DFT results

At the r2SCAN level, Sc(TeO$_3$)F [Pnna, no. 52] (600 K) shows a phonon thermal conductivity (κ$_{ph}$) of 1.7 W/mK, an isotopically pure lattice thermal conductivity of 1.7 W/mK, a lattice thermal conductivity at a crystallite size of 100 nm of 1.6 W/mK, a lattice component of thermal diffusivity of 0.64 mm²/s, a heat capacity at constant volume (C$_v$) of 2.61 MJ/(m³ K) and a heat-capacity-weighted anharmonic linewidth-to-frequency ratio in percent of 6.3. At the HSE06+SOC level, p-type transport in CeTi$_2$O$_6$ [C2/c, no. 15] shows a S (900 K, doping 1e+18 cm⁻³) of 854 uV/K, a S (900 K, doping 1e+19 cm⁻³) of 656 uV/K, a S (900 K, doping 1e+20 cm⁻³) of 458 uV/K and a S (900 K, doping 1e+21 cm⁻³) of 262 uV/K. At the r²SCAN+SOC level, p-type transport in CaZn$_3$O$_4$ [Amm2, no. 38] shows a S (300 K, doping 1e+18 cm⁻³) of 680 uV/K, a S (300 K, doping 1e+19 cm⁻³) of 482 uV/K, a S (300 K, doping 1e+20 cm⁻³) of 290 uV/K and a S (300 K, doping 1e+21 cm⁻³) of 126 uV/K. According to r²SCAN+U and HSE06, gillespite II (BaFeSi$_4$O$_{10}$) has a largest thin-film piezoelectric coefficient e$_{31}$,f of 0.20 C/m2 and an energy-harvesting figure of merit FOM_max of 0.5 GPa.